Calculated properties

Q: What does PET-OMat-S (machine-learned potential) give for the neutral point defect V_Te (next to 3 Ge) in hexagonal Ge2Bi2Te5 [P-3m1] (36-atom supercell, referenced to the pure elements) (remark: doubtful: it includes the strain energy of another functional's geometry)?
A: The formation energy is 1.4 eV.

Task: estimate the DFT-PBEsol result for a neutral Rh interstitial in La2YRh4Sb3 [P-4m2] (30-atom cell, from the pure elements).
Answer: formation energy -0.4 eV

Q: What does hybrid DFT (HSE06) give for the neutral point defect S_Te (site 1 of 5) in Zn6STe5 [Pm] (24-atom supercell, referenced to the pure elements) (remark: doubtful: it includes the strain energy of another functional's geometry)?
A: The formation energy is -0.4 eV.

Q: What does hybrid DFT (HSE06) give for the neutral point defect Sn_Ge in a sheet of Ge2SnF8 (33-atom supercell, referenced to the pure elements)?
A: The formation energy is -0.7 eV.

Q: What does MS1 give for the neutral point defect Sb_Ca in Pt3Ca2Sb [R-3m] (24-atom supercell, referenced to the pure elements) (remark: doubtful: it includes the strain energy of another functional's geometry)?
A: The formation energy is 1.7 eV.

Q: What does MACE-MPA-0 (machine-learned potential) give for the neutral point defect S_i in Zr3S [P1] (sulfur-rich, 32 atoms/cell)?
A: The formation energy is -0.6 eV.

Task: estimate the hybrid DFT (HSE06) result for the neutral point defect V_La (site 1 of 3) in Ir3La7 [P6_3mc] (iridium-rich, 40 atoms/cell) (remark: doubtful: it includes the strain energy of another functional's geometry).
Answer: formation energy 1.8 eV

Q: What does AM05 give for the neutral point defect V_Pt (4-fold site) in Pt3RhSr2Si4 [P-4m2] (30-atom supercell, referenced to the pure elements) (remark: doubtful: it includes the strain energy of another functional's geometry)?
A: The formation energy is 2.9 eV.

Task: estimate the r2SCAN+SOC result for the neutral point defect V_Mo (site 3 of 3) in Mo5WN6 [R32] (48-atom supercell, referenced to the pure elements).
Answer: formation energy -1.2 eV

Q: What does DFT (r2SCAN) give for a neutral Pt-on-Se antisite (site 2 of 3) in Pt3TeS2Se3 [P3m1] (36-atom cell, from the pure elements) (remark: doubtful: it includes the strain energy of another functional's geometry)?
A: The formation energy is 1.0 eV.

Task: estimate the DFT (LDA) result for the neutral point defect V_Y in AlYSi2 [P-3m1] (32-atom supercell, referenced to the pure elements) (remark: doubtful: it includes the strain energy of another functional's geometry).
Answer: formation energy 3.5 eV

Task: estimate the MACE-MPA-0 (machine-learned potential) result for the neutral point defect Ga_Fe in Sn2GaFe3 [P6/mmm] (36-atom supercell, referenced to the pure elements).
Answer: formation energy 0.3 eV

Task: estimate the r2SCAN+SOC result for the neutral point defect V_Si (next to 2 Ir and 7 Ti) in Ir2Ti3Si3 [Cmcm] (48-atom supercell, referenced to the pure elements) (remark: doubtful: it includes the strain energy of another functional's geometry).
Answer: formation energy 3.8 eV

Task: estimate the r2SCAN+rVV10 result for a neutral C interstitial in BaIr2B2 [I4/mmm] (25-atom cell, from the pure elements) (remark: doubtful: it includes the strain energy of another functional's geometry).
Answer: formation energy 0.4 eV

Q: What does r2SCAN+D4 give for the neutral point defect V_Ga (site 2 of 4) in AlGa4In3N8 [R3m] (48-atom supercell, referenced to the pure elements) (remark: doubtful: it includes the strain energy of another functional's geometry)?
A: The formation energy is 7.2 eV.

Task: estimate the DFT (r2SCAN) result for the neutral point defect He_i in AlGa3Ir4 [P4/mmm] (32-atom supercell, referenced to the pure elements).
Answer: formation energy 4.8 eV

Task: estimate the r2SCAN+D3(BJ) result for the neutral point defect V_S (site 2 of 3) in Hf2S3Se [P2_1/m] (24-atom supercell, referenced to the pure elements).
Answer: formation energy 4.6 eV

Task: estimate the MACE-MPA-0+D3(BJ) (machine-learned potential) result for the neutral point defect V_Cs in ZnCs2S2 [Ibam] (30-atom supercell, referenced to the pure elements).
Answer: formation energy 2.0 eV

Task: estimate the DFT (LDA) result for the neutral point defect In_Al (next to 4 As) in Al3In2PAs4 [I-4m2] (30-atom supercell, referenced to the pure elements) (remark: doubtful: it includes the strain energy of another functional's geometry).
Answer: formation energy 0.5 eV

Q: What does hybrid DFT (HSE06) give for a neutral In vacancy in Mg6RhIn2 [P31m] (54-atom cell, from the pure elements) (remark: doubtful: it includes the strain energy of another functional's geometry)?
A: The formation energy is 1.0 eV.

Q: What does DFT-PBEsol give for the neutral point defect In_Sb (site 3 of 7) in Ga6InSb7 [R3m] (42-atom supercell, referenced to the pure elements) (remark: doubtful: it relaxed to a cell whose proportions differ from the given one's by over 8%)?
A: The formation energy is 1.2 eV.

Q: What does DFT-PBEsol give for the neutral point defect V_Ga (site 6 of 6) in Ga6PSb5 [P3m1] (36-atom supercell, referenced to the pure elements) (remark: doubtful)?
A: The formation energy is 1.5 eV.

Q: What does MS0 give for the neutral point defect H_i in NaCsSe [P4/nmm] (24-atom supercell, referenced to the pure elements) (remark: doubtful: it includes the strain energy of another functional's geometry)?
A: The formation energy is 1.7 eV.

Q: What does MACE-MPA-0 (machine-learned potential) give for the neutral point defect V_Zr (17-fold site) in Zr5Sb3S [P-31m] (54-atom supercell, referenced to the pure elements)?
A: The formation energy is 1.4 eV.

Task: estimate the DFT-PBEsol result for the neutral point defect B_i in InCa6O8 [Fm-3m] (30-atom supercell, referenced to the pure elements).
Answer: formation energy -5.0 eV

Q: What does DFT (LDA) give for the neutral point defect V_S in a sheet of WSTe (36-atom supercell, referenced to the pure elements) (remark: doubtful: it includes the strain energy of another functional's geometry)?
A: The formation energy is 3.5 eV.

Task: estimate the r2SCAN+SOC result for the neutral point defect V_Nb in Ga3Nb4Ta [C2/c] (32-atom supercell, referenced to the pure elements) (remark: doubtful: it includes the strain energy of another functional's geometry).
Answer: formation energy 3.0 eV

Q: What does hybrid DFT (HSE06) give for a neutral O interstitial in Ti3RuPd4 [P4/mmm] (32-atom cell, from the pure elements) (remark: doubtful: it includes the strain energy of another functional's geometry)?
A: The formation energy is -1.7 eV.

Task: estimate the DFT-PBEsol result for the neutral point defect Te_i in Pb7Se4Te3 [Immm] (28-atom supercell, referenced to the pure elements) (remark: doubtful: the cell, or its vacuum, may be too small for this result).
Answer: formation energy 2.0 eV

Q: What does DFT (r2SCAN) give for the neutral point defect Hf_Ti in Al3Ti2Hf2 [Cmmm] (28-atom supercell, referenced to the pure elements)?
A: The formation energy is 0.0 eV.

Q: What does MACE-MPA-0+D3(BJ) (machine-learned potential) give for the neutral point defect Hf_Zr in ZrHf2N4 [Cmcm] (42-atom supercell, referenced to the pure elements)?
A: The formation energy is -0.3 eV.

Q: What does optB88-vdW give for the neutral point defect V_S (next to 1 Ag, 1 Sc and 2 Zr) in ZrAgScS4 [Imma] (28-atom supercell, referenced to the pure elements) (remark: doubtful: it includes the strain energy of another functional's geometry)?
A: The formation energy is 3.3 eV.